Experiment gives BiMnO3 (perovskite) a density of 8.43 g/cm³ (from unit-cell volume). Calculations on orthorhombic BiMnO3 (space group Pnma) with r2SCAN+U+rVV10 yield a density ρ of 8.61 g/cm³ and a formation energy with respect to competing phases of 7 meV/atom.
Calculations on tetragonal Cu2FeNbS4 (space group P-42m) with DFT-PBE yield a density ρ of 3.95 g/cm³, a formation energy with respect to competing phases of 89 meV/atom and a cohesive energy of 4.46 eV atom⁻¹.
Calculations on orthorhombic NpCoGe2 (space group Cmcm) with DFT (r2SCAN) yield a largest site-resolved magnetic moment of 3.67 μB, a magnetic polarization J of 0.00 T, an abs(P(EF)) of 0.0 % and an energy change from FM to the most stable non-FM ordering of -215 meV per magnetic atom.
With r2SCAN+U fit to orders, Monte Carlo, we obtain for NiCoO3 (space group R-3) (transition: Curie) a Curie temperature from energy mapping of 126 K.
Calculations on cubic Rb2SCl6 (space group Fm-3m) with r2SCAN+rVV10 yield a heat of formation of -1.28 eV atom⁻¹.
With DFT (r2SCAN), we obtain for orthorhombic CaEr6Rh2Po2 (space group Imm2) a heat of formation of -0.86 eV atom⁻¹.
With r2SCAN+U, we obtain for Li2MnSiO4 (space group Pc) an energy of the FM state above the lowest magnetic order (collinear or noncollinear) of 4 meV per magnetic atom.
With r2SCAN+U, we obtain for orthorhombic LiTl9Mn3F24 (space group Pmm2) a density ρ of 6.55 g/cm³ and a formation energy with respect to competing phases of 65 meV/atom.
Calculations on SrZnNF (space group P4/nmm) with r2SCAN+rVV10 yield a net magnetization of 0.00 μ_B/atom.
Calculations on KTiBi (space group P4/nmm) with DFT-PBE yield a density ρ of 5.14 g/cm³, a formation energy with respect to competing phases of 83 meV/atom, a cohesive energy of 3.07 eV atom⁻¹ and a DOS at the Fermi level of 0.66 per eV per atom.
Experiment gives LiMgBN2 (tetragonal) a density of 1.81 g/cm³ (X-ray density). With DFT-PBE, we obtain for LiMgBN2 (space group I-4m2) a density ρ of 1.80 g/cm³, a formation energy with respect to competing phases of -13 meV/atom and a cohesive energy of 4.91 eV atom⁻¹.
With DFT (r2SCAN), we obtain for epsilon-Co3N a calculated bandgap of 0.00 eV.
Calculations on orthorhombic Be2NF (space group Ima2) with DFT-PBE yield a heat of formation of -1.77 eV atom⁻¹.
With a study of an altermagnet's splitting in HSE06 (with r2SCAN's k-mesh correction), we obtain for monoclinic CuCo(TeO3)2 (space group P21/c) (remark: from a coarse k-mesh) a HSE06 mean altermagnetic band splitting of 0.042 eV.
With HSEsol, we obtain for GaNbO4 (space group P2/c) a net magnetization of 0.00 μ_B/atom.
With r2SCANh, we obtain for Ba2CaGe2O7 (space group P-421m) a calculated Eg (direct) of 5.29 eV, a density ρ of 4.50 g/cm³ and a formation energy with respect to competing phases of 26 meV/atom.
With DFT (r2SCAN), we obtain for hexagonal EuAcBe2Si2 (space group P63/mmc) a density ρ of 5.97 g/cm³, a formation energy with respect to competing phases of 3 meV/atom, a cohesive energy of 4.25 eV atom⁻¹ and a DOS at the Fermi level of 0.47 per eV per atom.
Calculations on monoclinic K2Os3O8 (space group C2/m) with DFT (r2SCAN) yield an atomic volume of 14.5 Å^3/atom.
Calculations on tetragonal Sc2Pd2Pb (space group P4/mbm) with DFT (r2SCAN) yield a net magnetization of 0.00 μ_B/atom.
With r2SCAN+rVV10, we obtain for orthorhombic Na3InCl6 (space group Cmcm) a net magnetization of 0.00 μ_B/atom.
As measured, AgI (P63mc) has a density of 5.67 g/cm³ (β, wurtzite). As measured, AgI (phase not stated) has a cohesive energy of 453.23 kJ/mol, or 2.3487 eV per atom (enthalpy of atomisation at 298 K). With r2SCAN+rVV10, we obtain for wurtzite AgI a density ρ of 5.63 g/cm³, a formation energy with respect to competing phases of 22 meV/atom and a cohesive energy of 2.56 eV atom⁻¹.
Calculations on tetragonal SrCu2ZnO4 (space group P4/mmm) with DFT (r2SCAN) yield an atomic volume of 13.4 Å^3/atom.
With DFT-PBE, we obtain for orthorhombic MoCr2C2 (space group Pnma) a density ρ of 7.81 g/cm³, a formation energy with respect to competing phases of 32 meV/atom, a cohesive energy of 6.14 eV atom⁻¹ and a DOS at the Fermi level of 0.55 per eV per atom.
In experiments on HgI2 (tetragonal, P42/nmc), the band gap is 2.13 eV (300 K, direct). With r2SCAN+D4, we obtain for cubic HgI2 (space group Pa-3) a calculated bandgap of 2.34 eV.
Calculations on monoclinic NaSeO3 (space group P21/m) with DFT (r2SCAN) yield a net magnetization of 0.00 μ_B/atom.
With DFT (r2SCAN), we obtain for Lu3RhPt2Sn3 (space group P-62m) a density ρ of 12.41 g/cm³, a cohesive energy of 5.50 eV atom⁻¹ and a DOS at the Fermi level of 0.325 per eV per atom.
With r2SCAN+U fit to orders, Monte Carlo, we obtain for CsFeO2 (space group Fd-3m) (transition: Néel) a Néel temperature from energy mapping of 944 K.
Calculations on elpasolite-type K2LiFeF6 (space group Fm-3m) with r2SCAN+U yield a net magnetization of 0.00 μ_B/atom.
With DFT-PBE, we obtain for rhombohedral Li3(SO4)Br (space group R3m) a density ρ of 2.65 g/cm³, a formation energy with respect to competing phases of 47 meV/atom and a cohesive energy of 4.20 eV atom⁻¹.
Calculations on rhombohedral UHf2N2 (space group R-3m) (treated as non-magnetic) with DFT (r2SCAN) yield an atomic volume of 14.9 Å^3/atom.
Calculations on LuAgIn (space group P-62m) with DFT (r2SCAN) yield a calculated bandgap of 0.00 eV.
Calculations on BaRh3PbBi2 (space group R-3m) with DFT (r2SCAN) yield an atomic volume of 24.8 Å^3/atom.